Computed values

ordered WS1.5Se0.5, ultrathin sheet, +2% in-plane biaxial strain / optB88-vdW / theoretical bandgap energy 1.36 eV
RbCsGe2Br6 [Pm, monoclinic] / GGA-PBEsol / formation energy per atom -1.20 eV per atom
LiZnVS4 [I-4], at 0.5 GPa / GGA-PBE / cell parameter a 5.630 Å / cell parameter along the c axis 9.983 Å / ρ 2.640 g/cm^3 / mean nearest-neighbour (NN) spacing 2.229 Å / average distance from the V site to its 4 nearest neighbors 2.161 Å
ReSeTe [Pm, monoclinic] / PET-MAD-S 1.6 (machine-learned potential) (remark: doubtful: it includes the strain energy of another functional's geometry) / formation energy per atom -0.14 eV per atom
Ta2Si3Ge [Amm2] / PET-OMAD-S (machine-learned potential) / formation energy per atom -0.42 eV per atom
Sc2GeSiO7 [Cm, monoclinic] / LDA (remark: doubtful: it includes the strain energy of another functional's geometry) / formation energy per atom -3.15 eV per atom
Al2GaInO6 [R3, rhombohedral], +1.5% uniaxial deformation along [11-20] / GGA-PBE / V/N 10.1 Å³/atom
SnInAg6 [P4/mmm, tetragonal], +2% biaxial strain in (100), no Poisson relaxation / GGA-PBE / E(ε) − E(0) 7.233 meV per atom / average in-plane normal stress (+ tensile, − compressive) 2.856 GPa
CsCl-type CoSi [Pm-3m] / GGA-PBEsol / ρ 6.921 g/cm^3 / mean nearest-neighbour (NN) spacing 2.385 Å / cell parameter a 2.754 Å / min. NN distance for Co 2.385 Å [experimental value: CoSi (P213): density = 6.56 g/cm³ (300 K)]
AuTe2I [Pmma], +3% shear strain between [010] and [100] / r²SCAN (remark: doubtful) / D(E) averaged from about 0.2 eV below to about 0.2 eV above EF 0.101 states/eV per atom
PrYO2F2 [R3m] / HSE / total magnetic moment per atom 0.33 Bohr magnetons per atom
RuMoN2 [P-6m2] / PET-OMat-S (machine-learned potential) / formation energy per atom 0.14 eV per atom
Mg2SnTiO6 [P4mm] / SevenNet-l3i5 (machine-learned potential) / formation energy per atom -2.24 eV per atom
TaWS4 [R3m, rhombohedral] / PBE+D3(BJ) / V/N 17.9 Å³/atom
AgCo2 [I4/mmm, tetragonal] / GGA-PBEsol / cell parameter a 2.670 Å / cell parameter along the c axis 10.59 Å / ρ 9.932 g/cm^3 / mean nearest-neighbour (NN) spacing 2.443 Å / shortest Co–X distance (X in the first shell) 2.330 Å / maximum distance from Co to its first-shell neighbors 2.330 Å
Al3Ga2Sb2As3 [R3m, rhombohedral] / GGA-PBE / V/N 26.2 Å³/atom
WHfCN [P3m1, trigonal] / GGA-PBE / D(E) averaged from about 0.2 eV below to about 0.2 eV above EF 0.388 states/eV per atom / average electron speed at the Fermi level 3.509 10⁵ m/s
Sn2CaSrO6 [Imm2, orthorhombic] / r²SCAN / formation energy per atom -2.50 eV per atom
Al6CuRuMo [I4mm, tetragonal] / PET-OMat-S (machine-learned potential) / formation energy per atom -0.04 eV per atom
BeNaRbF4 [P63, hexagonal], at the lattice parameters of KNaBeF4 / MS2 / conduction-band effective mass 0.62 m₀
Ru2N [R-3m, rhombohedral], strained +5.4% in shear between [0001] and [1-100] / MACE-MPA-0 (machine-learned potential) / E(ε) − E(0) 4.960 meV per atom / shear component of the stress tensor 2.685 GPa
VNa3O4 [I-42m, tetragonal], +2.4% biaxial strain in (001), no Poisson relaxation / GGA-PBE / E(ε) − E(0) 5.225 meV per atom / average in-plane normal stress (+ tensile, − compressive) 2.148 GPa
Ni3Ir [Pmm2, orthorhombic] / GGA-PBEsol / D(E) averaged from about 0.2 eV below to about 0.2 eV above EF 1.609 states/eV per atom / average electron speed at the Fermi level 1.943 10⁵ m/s / spin polarization near the Fermi level -46.40 % / highest spin moment of any atom 0.776 μB / isotropic shear modulus μ (Hill approximation) 95.58 GPa / modulus of elasticity (Hill average) 254.9 GPa
InYN2 [P4/mmm, tetragonal] / MACE-MPA-0 (machine-learned potential) / incompressibility 148 GPa